Calculated properties

We ran r2SCAN+rVV10 shifted to the HSE06 gap on C14H14BrNO2 in Cc and found that its refractive index at 589 nm at 47° to the c axis is 1.61, its n (E ∥ b, λ = 589 nm) is 1.74 and its principal refractive index at 589 nm (33° from a) is 1.85.
When the thallium uranium oxide Tl2UO4 in I4/mmm is calculated with r2SCAN shifted to the HSE06 gap, the ordinary refractive index at 589 nm is 2.24 and the index of refraction for c-polarized light (589 nm) is 2.32.
When the thallium promethium terbium selenide Tl2PmTbSe4 in P2/m is calculated with r2SCAN+rVV10 shifted to the HSE06 gap, the n (E ∥ b, λ = 589 nm) is 2.97, the refractive index n along [100] at λ = 589 nm is 2.97 and the index of refraction at 589 nm for light polarized perpendicular to the ab-plane is 3.05.
We ran r2SCAN+rVV10 shifted to the HSE06 gap on C14H12Br2O2 in P-1 and found that its principal refractive index at 589 nm (35° from a) is 1.59, its refractive index approximately perpendicular to (001) at a wavelength of 589 nm is 2.09 and its n (λ = 589 nm, E at 53° to b) is 2.16.
When the yttrium scandium indium oxide YScIn2O6 in R3 is calculated with r2SCAN shifted to the HSE06 gap, the ordinary refractive index at 589 nm is 2.04 and the index of refraction for c-polarized light (589 nm) is 1.99.
We ran r2SCAN shifted to the HSE06 gap on the copper tin fluoride CuSnF6 in P-1 and found that its principal refractive index at 589 nm (49° from a) is 1.46, its n (λ = 589 nm, E at 31° to b) is 1.48 and its refractive index at 589 nm at 49° to the c axis is 1.49.
When Cs6Au2BrCl3 in C2/m is calculated with r2SCAN+rVV10 shifted to the HSE06 gap, the refractive index at 589 nm at 36° to the c axis is 1.84, the principal refractive index at 589 nm (50° from a) is 1.85 and the n (E ∥ b, λ = 589 nm) is 1.85.
We ran r2SCAN+U shifted to the HSE06 gap on the strontium cobalt oxide Sr6Co4O13 in C2/m and found that its refractive index n along [100] at λ = 589 nm is 2.52, its index of refraction for c-polarized light (589 nm) is 3.09 and its n (E ∥ b, λ = 589 nm) is 3.29.
We ran r2SCAN+rVV10 shifted to the HSE06 gap on C10H8BCl2N2 in P-1 and found that its n (λ = 589 nm, E at 52° to b) is 0.94, its principal refractive index at 589 nm (24° from a) is 1.24 and its refractive index at 589 nm at 32° to the c axis is 1.95.
When CsAu2PS4 in I222 is calculated with r2SCAN+rVV10 shifted to the HSE06 gap, the refractive index n along [100] at λ = 589 nm is 2.53, the n (E ∥ b, λ = 589 nm) is 2.36 and the index of refraction for c-polarized light (589 nm) is 2.35.
We ran r2SCAN+rVV10 shifted to the HSE06 gap on C8H12NNaO10 in P-1 and found that its principal refractive index at 589 nm (18° from a) is 1.53, its refractive index n along b* at 589 nm is 1.79 and its refractive index at 589 nm at 25° to the c axis is 1.81.
When Cs5SiAs3 in Pnma is calculated with r2SCAN+rVV10 shifted to the HSE06 gap, the refractive index n along [100] at λ = 589 nm is 3.42, the n (E ∥ b, λ = 589 nm) is 2.47 and the index of refraction for c-polarized light (589 nm) is 3.55.